Simulation summary

Calculations on Mn2NbO3(PO4) in Cm (at 300 K) with r²SCAN+U yield an a-axis lattice thermal conductivity of 2.7 W/m-K, a lattice thermal conductivity along [010] of 2.2 W/m-K and a c-axis lattice thermal conductivity of 2.6 W/m-K.

Calculations on ericlaxmanite (Cu$_{4}$O(AsO$_{4}$)$_{2}$) with r²SCAN and HSE06 yield an optical permittivity ε$_{opt}$ of 3.65, an ε$_{0}$ − ε$_{∞}$ of 5.93, a n of 1.91, a birefringence of 0.131, a normal-incidence reflectivity from ε$_{∞}$ of 0.098 and an electronic polarizability α$_{e}$ of 20.3 Å³ per formula unit.

With r²SCAN + SOC, we obtain for AgCuIn$_{2}$S$_{4}$ (silver copper indium sulfide) in I$\bar{4}$ (remark: The undoped crystal's own electrons and holes change the coefficient by 10 μV/K or more up to 10¹⁹ per cm³ at 600 K and up to 10¹⁹ at 900 K, and the second set's often at heavier doping and lower temperature too. Those values, of which some even have their sign reversed, hang on the gap, and on giving electrons and holes the same relaxation time. r2SCAN usually makes a gap too narrow. HSE06 gives these bands a gap of 1.26 eV) an intrinsic electrical conductivity divided by the relaxation time at room temperature of 0.00037 ×10¹⁸ per Ω m s, an intrinsic electrical conductivity divided by the relaxation time at 600 K of 0.077 ×10¹⁸ per Ω m s and an intrinsic electrical conductivity divided by the relaxation time at 900 K of 0.57 ×10¹⁸ per Ω m s.

Calculations on Y$_{2}$MgGeO$_{6}$ in R$\bar{3}$ with r2SCAN yield an Y phonon band center of 162 cm⁻¹, a Mg phonon band center of 374 cm⁻¹, a Ge phonon band center of 298 cm⁻¹ and an O phonon band center of 442 cm⁻¹.

With HSE06 + SOC, we obtain for electrons in Ag2HgGeS4 in Pc a maximum power factor divided by relaxation time at room temperature of 1.6 ×10¹⁰ W/(m K² s), a maximum power factor divided by relaxation time at 600 K of 4.4 ×10¹⁰ W/(m K² s) and a maximum power factor divided by relaxation time at 900 K of 7.8 ×10¹⁰ W/(m K² s).

With r²SCAN+rVV10, we obtain for NaHoSe$_{2}$ (sodium holmium selenide) in R$\bar{3}$m (for T = 300 K) a median phonon mean free path for heat conduction of 19 nm, a median phonon group velocity (heat-carrying modes) of 1.7 km s⁻¹ and a median τ of heat-carrying phonons of 12 ps.

Calculations on Y6PdBr10 in P-1 (at 300 K) with r²SCAN+rVV10 yield a cubic anharmonicity of the forces at classical thermal amplitudes as a percentage of the harmonic term of 20, a four-phonon share of heat-carrying phonon scattering in per cent of 14 and a 100 × κ$_{C}$/(κ$_{P}$ + κ$_{C}$) of 15.

With r²SCAN+U and HSE06, we obtain for CuNiP$_{2}$O$_{7}$ in C2 a frequency of the strongest IR mode of 1013 cm⁻¹, a maximum IR mode intensity of 2299 km/mol, a total integrated IR intensity of 8806 km/mol and a highest infrared-active longitudinal optical mode frequency of 1259 cm⁻¹.